Simulation summary

crystal  system  method  remark  result
bare Mo(110)  tetrakis(dimethylamido)hafnium adsorbed on a full inhibitor layer of 3-hexyne (bound by hexyne → C6H9* + ½ H2; 3.3 per nm²), 1.54 nm² cell  transition-state theory on r2SCAN+rVV10  not checked against measurements; with estimated vibrations  Arrhenius desorption activation energy of the intact molecule at 250 °C 0.65 eV; log10 of the attempt frequency for molecular desorption in s⁻¹ at 250 °C 19.1; log10(k_des/s⁻¹) for molecular desorption at 150 °C 11.3; log10(k_des/s⁻¹) for molecular desorption at 250 °C 12.8
amorphous HfO2 with 6.7 OH per nm²  1-hexyne adsorbed, 1.19 nm² cell  transition-state theory on ωB97M-V//r2SCAN+rVV10  not checked against measurements; one patch of a glass that a learned potential made  Arrhenius desorption activation energy of the intact molecule at 250 °C 0.94 eV; log10(k_des/s⁻¹) for molecular desorption at 150 °C 5.9; log10(k_des/s⁻¹) for molecular desorption at 250 °C 8.0; log10(k_des/s⁻¹) for molecular desorption at 350 °C 9.5; log10(k_des/s⁻¹) for molecular desorption at 450 °C 10.5
clean (110) surface of tungsten  Mo(CO)6 adsorbed on a full inhibitor layer of 1-hexyne (bound by BuCCH → C6H9* + ½ H2; 5.4 per nm²), less one molecule per cell,, 1.48 nm² cell  transition-state theory on optB88-vdW//r2SCAN+rVV10  not checked against measurements; its electronic state is in doubt; with estimated vibrations  Arrhenius desorption activation energy of the intact molecule at 250 °C 0.49 eV; log10(k_des/s⁻¹) for molecular desorption at 150 °C 10.5; log10(k_des/s⁻¹) for molecular desorption at 250 °C 11.7; log10(k_des/s⁻¹) for molecular desorption at 350 °C 12.4
amorphous SiO2 with 4.1 OH per 100 Å² of surface  tetrakis(tert-butoxo)hafnium adsorbed on a full inhibitor layer of bis(dimethylamino)dimethylsilane (bound by SiMe2(NMe2)2 + H* → SiC4H12N* + C2H7N; 2.1 per nm²), less one molecule per cell,, 1.45 nm² cell  transition-state theory on HSE06-D3(BJ)//r2SCAN+rVV10  not checked against measurements; crowded by its periodic images; one patch of a glass that a learned potential made; the reference layer relaxed to a lower form; the slab has a lower form; with estimated vibrations  Arrhenius desorption activation energy of the intact molecule at 250 °C 1.01 eV; log10(k_des/s⁻¹) for molecular desorption at 150 °C 8.8; log10(k_des/s⁻¹) for molecular desorption at 250 °C 11.1; log10(k_des/s⁻¹) for molecular desorption at 350 °C 12.6
amorphous Al2O3 with 7.2 OH per nm²  tetrakis(dimethylamido)zirconium adsorbed, 1.11 nm² cell  transition-state theory on rev-vdW-DF2//r2SCAN+rVV10  not checked against measurements; crowded by its periodic images; includes a surface proton's move; one patch of a glass that a learned potential made; the slab has a lower form  Arrhenius desorption activation energy of the intact molecule at 250 °C 1.66 eV; log10(k_des/s⁻¹) for molecular desorption at 150 °C 4.1; log10(k_des/s⁻¹) for molecular desorption at 250 °C 7.9; log10(k_des/s⁻¹) for molecular desorption at 350 °C 10.4; log10(k_des/s⁻¹) for molecular desorption at 450 °C 12.3
amorphous Ta2O5 with 4.7 OH per 100 Å² of surface  tetrakis(dimethylamido)hafnium adsorbed on a full inhibitor layer of bis(dimethylamino)dimethylsilane (bound by SiMe2(NMe2)2 + H* → SiC4H12N* + C2H7N; 3.1 per nm²), less one molecule per cell,, 1.27 nm² cell  transition-state theory on HSE06-D3(BJ)//r2SCAN+rVV10  not checked against measurements; one patch of a glass that a learned potential made; the slab has a lower form; with estimated vibrations  Arrhenius desorption activation energy of the intact molecule at 250 °C 0.84 eV; log10(k_des/s⁻¹) for molecular desorption at 150 °C 9.0; log10(k_des/s⁻¹) for molecular desorption at 250 °C 11.0; log10(k_des/s⁻¹) for molecular desorption at 350 °C 12.2
clean (0001) surface of ruthenium  CF3COOH adsorbed, 1.01 nm² cell  transition-state theory on rev-vdW-DF2//r2SCAN+rVV10  this method missed its lab check on desorption  Arrhenius desorption activation energy of the intact molecule at 250 °C 1.03 eV; log10(k_des/s⁻¹) for molecular desorption at 150 °C 6.0; log10(k_des/s⁻¹) for molecular desorption at 250 °C 8.3; log10(k_des/s⁻¹) for molecular desorption at 350 °C 9.9; log10(k_des/s⁻¹) for molecular desorption at 450 °C 11.0
amorphous TiO2 with 4.1 OH per 100 Å² of surface  bis(ethylcyclopentadienyl)ruthenium adsorbed on a full inhibitor layer of trimethoxy(propyl)silane (bound by Si(nPr)(OMe)3 + H* → SiC5H13O2* + CH4O; 2.0 per nm²), less one molecule per cell,, 1.46 nm² cell  transition-state theory on r2SCAN+rVV10  not checked against measurements; one patch of a glass that a learned potential made; with estimated vibrations  Arrhenius desorption activation energy of the intact molecule at 250 °C 0.83 eV; log10 of the attempt frequency for molecular desorption in s⁻¹ at 250 °C 18.2; log10(k_des/s⁻¹) for molecular desorption at 150 °C 8.3; log10(k_des/s⁻¹) for molecular desorption at 250 °C 10.3; log10(k_des/s⁻¹) for molecular desorption at 350 °C 11.5